Q: What does DFT-PBE give for the (001) facet of MgAg2 in Immm (13.3 Å film)?
A: The density of states within about 0.2 eV of the Fermi level is 0.291 states/eV per atom.

Task: estimate the DFT-PBE result for the (11-20) facet of YScAlN3 in P3m1 (4.8 Å film).
Answer: electron affinity 2.50 eV